| Compound | Space group | System | Method | Remark | Result |
|---|---|---|---|---|---|
| Ag_5 adsorbed on the (2×1) O/W(110) surface with 0.50 ML O in triply coordinated sites | - | most favorable adsorption geometry found, cluster unreacted with the surface | DFT (PBEsol) | the same calculation in r2SCAN+rVV10 missed its lab check; a larger cell may hold a lower, longer shape | binding energy per atom against isolated adatoms (positive if bound) 0.01 eV; energy to detach one atom as an isolated adatom -0.05 eV; energy per atom relative to the bulk metal 0.62 eV; binding energy per atom against free atoms (positive if bound) 2.47 eV; energy to split into adsorbed clusters of 3 and 2 atoms -0.67 eV |
| reaction Hf(MeCp)(NH2)* → Hf(NH2)* + (MeCp)* on Hf/N-terminated HfN(100) | - | - | r2SCAN+rVV10//rev-vdW-DF2 | this method puts whole depositions too far uphill | reaction energy (each species adsorbed separately) 1.30 eV |
| clean Mo(110) | - | band of the antisymmetric deformation of CH3 bonded to C (the higher in wavenumber of 2 such; 2 modes per cell) at the reacting site after the step ZnEt2 → ZnEt* + Et*, 1.1 nm² surface cell | DFT (PBEsol) | such values missed their lab check in r2SCAN+rVV10; the product may have lower forms | harmonic wavenumber (intensity-weighted mean) 1416 cm-1 |
| interstitial H in amorphous In-Hf oxide (In:Hf = 5:1) | - | 155-atom sample no. 4 | HSE06 + transition-state theory with r2SCAN prefactors | a learned potential made the glass; the activation energy is too high, to judge by measurements on In-Ga-Zn oxides | activation energy of the defect's diffusivity (charge +1, 100 to 400 °C) 1.28 eV; log10 of the diffusivity's Arrhenius prefactor in cm²/s (charge +1, 100 to 400 °C) -1.1 |
| cubic ruthenium aluminide | Pm-3m, No. 221 | vacancy-mediated migration of La, substitutional on the Al site, paired with an Al vacancy, chemical potentials limited by the elemental phases or spontaneous vacancy formation, competing compounds neglected | r2SCAN meta-GGA | this method missed its lab check; a structure wasn't relaxed in its final electronic state; an upper bound; the vacancy wasn't relaxed in its final electronic state; diffusion in real samples may be far faster | activation energy of diffusion with equilibrium vacancies (Ru-rich) 5.29 eV; activation energy of diffusion with equilibrium vacancies (Al-rich) 6.71 eV |
| 2H-molybdenum disulphide | P6$_3$/mmc, No. 194 | F–O defect pair (FS–OS), 2H polytype, at the measured lattice, charge +1, C3v symmetry, local vibrational mode: the 3rd highest of 3, mostly of atoms other than the defect's O and F, in a phonon gap | HSE06 hybrid DFT | its lab check passed, but had no case like this | harmonic wavenumber 262 cm-1 |
| baddeleyite (zirconium dioxide) | - | Al–Y defect pair (AlZr–YZr), charge -1, spin 1/2, about C1 symmetry, nucleus: O with 1 Al at 1.89 Å, 1 Zr at 2.17 Å and 1 Y at 2.57 Å, with the most spin | r2SCAN on HSE06 geometries | this charge is never the stable one | quadrupole coupling eQVzz/h of ¹⁷O -8.78 MHz; net spin on the atom (in its Voronoi cell) 0.535 electrons |
| amorphous SiO_x network with stoichiometry x = 1.5 (represented by Si$_{44}$O$_{66}$) | - | one He atom, most stable location in one simulation box, center-to-nearest-atom distance in undisturbed glass: 3.01 Å, shortest contact: He···O 3.02 Å | r2SCAN on r2SCAN+rVV10 geometries | not checked against measurements; the glass is a bond-switching model | solution energy (from the free gas, negative if bound) -0.01 eV |
| InGaZnO$_4$ (R3m) doped with zirconium to 4.9×10²⁰ atoms/cm³ (4% of the indium sites) | - | crystalline, Ga and Zn in distinct layers, ordered neutral dopants, lattice constants fixed at pristine r2SCAN values, SOC neglected | LAK on r2SCAN geometries | not checked against measurements | shift of the valence band edge on doping (aligned at the host's cores) -0.004 eV; spectral weight kept by the valence band edge 99 %; share of the valence band edge on Zr 0.0 %; shift of the conduction band edge on doping (aligned at the host's cores) 0.027 eV; spectral weight kept by the conduction band edge 99 %; share of the conduction band edge on Zr 0.3 % |
| Pt/o-HfO$_2$/Pt stack in short circuit ((001)-oriented Pca2_1 film, (110)-oriented metal) | - | 8 cation planes thick, fcc Pt strained to fit the film, abrupt single-domain model, polarization counted from cubic fluorite, polarized from bottom to top, with one O moved from the film's outermost layer into the electrode at the bottom interface, one per 79 Å², neutral cell | LDA on r2SCAN+rVV10 geometries | the same calculation in r2SCAN+rVV10 missed its lab check; the electrode is strained by up to 6.2%; an electrode reconstructed; the defect may be spread over several sites; includes a change in the film far from the defect | energy to move that O into the electrode 3.14 eV |
| amorphous gallium zinc oxide with an atomic Ga:Zn ratio of 1:1 | - | O atom (bonded to 1 Ga and 2 Zn; 3.13 Å from the defect) at interstitial H (charge -1; as a hydroxyl; nearest metals Ga at 2.3 Å, Zn at 2.4 Å, Zn at 2.6 Å, Zn at 2.7 Å and Zn at 2.9 Å) | LAK on r2SCAN geometries | such values missed their lab check; a learned potential made the glass; metals trap two of the electrons | quadrupole coupling C_Q of ¹⁷O 5.01 MHz |
| aqueous oxidation of the Ge-Ge bond of GeH3-GeH3 (a cluster model of germanium) by H2O2 with HCl | - | extra explicit H2O: 3, etchant: 1 M and preassociated, oxidation: single-step | LC-ωPBE-D3(BJ)/SMD//B3LYP-D4 | this method missed its lab check; ωB97M-V's barriers for Ge and SiGe are far above those from measured etch rates | Gibbs energy barrier at 25 °C (largest rise from the reactants or any minimum reached first) 180.0 kJ/mol; log10 of the Eyring rate per bond in s⁻¹ (25 °C, 1 mol/L of preassociated etchant) -18.7 |